First-principles data

Q: What does HSE06-D3(BJ)//r²SCAN+rVV10 give for the reaction Al* + 3 F* + 3 Si(CH3)3(OCH3)(g) → Al vacancy + Al(OCH3)3(g) + 3 SiF(CH3)3(g) at a top Al atom (originally bonded to 3 O and 3 F) on fluorinated α-Al$_{2}$O$_{3}$(0001) with 15.3×10¹⁴ F/cm² (surface area of 1.37 nm² per cell) (remark: r2SCAN+rVV10 missed its lab check on which materials etch)?
A: The overall reaction energy per atom removed is 4.55 eV.

Task: estimate the rev-vdW-DF2//r²SCAN+rVV10 result for the etch reaction AlF3(s) + 3 HCOOH(g) → Al(HCOO)3(g) + 3 HF(g) of bulk AlF3 [R-3c] (remark: only r2SCAN+rVV10 has a lab check's verdict).
Answer: overall reaction energy per atom removed 2.85 eV

Task: estimate the rev-vdW-DF2//r²SCAN+rVV10 result for the reaction Hf* + 4 F* + Ga(NMe2)3(g) → Hf vacancy + HfF3(NMe2)(g) + GaF(NMe2)2(g) at a top Hf atom (originally bonded to 6 F) on amorphous HfF$_{4}$ (surface area of 1.39 nm² per cell) (remark: r2SCAN+rVV10 missed its lab check on which materials etch; one site of one small amorphous model).
Answer: overall reaction energy per atom removed 2.59 eV

Task: estimate the r²SCAN+rVV10 result for the reaction Zr* + 4 F* + CH3CN(g) → Zr vacancy + ZrF4(CH3CN)(g) at a top Zr atom (originally bonded to 6 F) on (100) surface of β-ZrF$_{4}$ (surface area of 1.54 nm² per cell) (remark: not checked against measurements).
Answer: overall reaction energy per atom removed 2.64 eV

Task: estimate the r²SCAN+rVV10 result for the reaction Hf* + 4 Cl* + H(Me2amd)(g) → Hf vacancy + HfCl3(Me2amd)(g) + HCl(g) (Me2amd = N,N'-dimethylacetamidinate) at a top Hf atom (originally bonded to 4 O and 3 Cl) on HfO$_{2}$(-111) (monoclinic, chlorinated surface, 9.2 Cl/nm²) (surface area of 1.31 nm² per cell) (remark: this method missed its lab check on which materials etch; includes the strain of a crowded layer; may include a rearrangement of the surface).
Answer: overall reaction energy per atom removed 1.45 eV

Task: estimate the ωB97M-V//r²SCAN+rVV10 result for the etch reaction HfF4(s) + 4 Hacac(g) → Hf(acac)4(g) + 4 HF(g) of crystalline HfF$_{4}$ [C2/c] (remark: only r2SCAN+rVV10 has a lab check's verdict).
Answer: overall reaction energy per atom removed 2.33 eV

Task: estimate the HSE06-D3(BJ)//r²SCAN+rVV10 result for the etch reaction LaF3(s) + 3 CH3COOH(g) → La(CH3COO)3(g) + 3 HF(g) of crystalline LaF$_{3}$ [P-3c1] (remark: only r2SCAN+rVV10 has a lab check's verdict).
Answer: overall reaction energy per atom removed 4.04 eV